Computed values

ScPtZn (space group P-62m) | vdW-DF-cx (remark: doubtful: it includes the strain energy of another functional's geometry) | formation energy: -0.92 eV per atom
ordered In0.6Ga0.2Al0.2P (space group R3m) | LDA (remark: doubtful: it includes the strain energy of another functional's geometry) | formation energy: -0.29 eV per atom